Calculated properties

BeGeP2 in I-42d, interstitial H by DD-RSH-CAM → E(1+/1-) - E$_{VBM}$ 1.38 eV, E$_{CBM}$ - E(1+/1-) 0.31 eV
baddeleyite-type HfO$_{2}$, silicon-on-hafnium substitution next to a lutetium-on-hafnium substitution by HSE06 (remark: the host may rearrange around Lu_Hf–Si_Hf(+1); shallow levels aren't counted) → max. stable charge state 1 e